DFT results

Ba8Ga7 (P213)
functional: r²SCAN
B/G: 1.82
longitudinal sound velocity v$_{L}$: 2.91 km/s
shear wave velocity: 1.64 km/s
average acoustic velocity: 1.83 km/s
Debye temp.: 164 K
minimum lattice thermal conductivity: 0.31 W m-1 K-1

GaSiTe3 (P-31m)
functional: r²SCAN+rVV10
B/G: 1.82
longitudinal sound velocity v$_{L}$: 3.07 km/s
shear wave velocity: 1.73 km/s
average acoustic velocity: 1.92 km/s
Debye temp.: 186 K
minimum lattice thermal conductivity: 0.38 W m-1 K-1